Q: What does PBEsol on HSE06 geometries give for the complex formed by interstitial H and a N antisite on the B site in h-boron nitride (at the measured lattice, charge 0, spin 1/2, about Cs symmetry, nucleus: N with 2 N at 1.40 Å, part of the defect and with the most spin)?
A: The a_iso(¹⁴N) is 24.3 MHz, the dipolar hyperfine coupling T of ¹⁴N (A∥ = A_iso + 2T) is 34.7 MHz, the ¹⁴N nuclear quadrupole coupling constant is 4.47 MHz and the spin density integrated over the atom's Voronoi cell is 0.580 electrons.

Task: estimate the PBEsol on HSE06 geometries result for the complex formed by a N interstitial and a Ga-on-Al substitution in 2H-aluminum nitride (charge +1, spin 1, about Cs symmetry, nucleus: N with 3 Al at 1.87 to 1.91 Å and 1 Ga at 1.89 Å, 2.85 Å from the atom with the most spin, mean of 2 alike).
Answer: a_iso(¹⁴N) 3.06 MHz, dipolar hyperfine coupling T of ¹⁴N (A∥ = A_iso + 2T) 1.07 MHz, ¹⁴N nuclear quadrupole coupling constant 1.21 MHz and spin density integrated over the atom's Voronoi cell 0.039 electrons